{"formula": "Cd3HgTe4", "sg": "Amm2", "xc": "LDA", "volume per atom [Å3/atom]": 33.6}
{"formula": "Sn2SiGe5", "sg": "Cm", "case": "biaxially strained by +2% in the (001) plane", "xc": "PET-MAD-S 1.6 (machine-learned potential)", "remark": "without LO-TO splitting", "highest phonon wavenumber at q = 0 (without LO–TO splitting) [cm^-1]": 362}
{"formula": "AlTi2HfB", "sg": "P4/mmm", "xc": "PET-OMat-S (machine-learned potential)", "bulk modulus [GPa]": 128}
{"formula": "AgMgCsO2", "sg": "Cmme", "xc": "r²SCAN", "volume per atom [Å3/atom]": 19.3}
{"formula": "HgLi2Br4", "sg": "I-42m", "xc": "r²SCAN", "theoretical band gap [eV]": 2.91}
{"formula": "MnV3Hf2", "sg": "R-3m", "xc": "PET-OMat-S (machine-learned potential)", "E_f [eV per atom]": -0.15}
{"formula": "ZnSc2Nb3", "sg": "P4/mmm", "case": "in the unit cell of Zr3Sc2Zn", "xc": "vdW-DF3-opt2", "density of electronic states g(E) within roughly 0.2 eV on either side of the Fermi level [states/eV per atom]": 1.156}
{"formula": "PdBaO3", "sg": "P63mc", "case": "-2.4% uniaxial strain parallel to [11-20]", "xc": "B3PW91", "theoretical band gap [eV]": 3.53}
{"formula": "Zr3S5Te", "sg": "P3m1", "xc": "r2SCAN+D3(BJ)", "volume per atom [Å3/atom]": 24.0}
{"formula": "Pd2Ta3", "sg": "I4/mmm", "case": "biaxially strained by +1% in the (001) plane", "xc": "EAM (force field)", "volume per atom [Å3/atom]": 17.4}
{"formula": "ZnBeTe2", "sg": "I-42d", "xc": "GGA-PBEsol", "elastic constant C33 [GPa]": 82.31, "elastic constant C44 [GPa]": 40.16, "ν_VRH": 0.261, "polycrystalline longitudinal elastic wave velocity v_l [km/s]": 4.192, "v_t (polycrystal) [km/s]": 2.386, "θ_D from elastic constants [K]": 270.9}
{"formula": "Ru6Ti2B", "sg": "Fm-3m", "xc": "r2SCAN+SOC", "E_f [eV per atom]": -0.33}
{"formula": "AlTlCu2S4", "sg": "I-42m", "xc": "r²SCAN", "remark": "doubtful: the gap is so narrow that the bands may be crossed or inverted", "theoretical band gap [eV]": 0.02}
{"formula": "InVO2", "sg": "R-3m", "xc": "HSE03", "theoretical band gap [eV]": 0.00}
{"formula": "HfSeTe", "sg": "P3m1", "case": "+3.6% uniaxial strain parallel to [11-20]", "xc": "mBEEF", "density of electronic states g(E) within roughly 0.2 eV on either side of the Fermi level [states/eV per atom]": 0.166}
{"formula": "AlAg2CaS4", "sg": "I-42m", "xc": "GGA-PBEsol", "volume per atom [Å3/atom]": 20.1}